Simulation summary

Ag-In-Ga compound AgIn$_5$Ga (C2/c)
functional: r2SCAN meta-GGA
E above hull: 65 meV per atom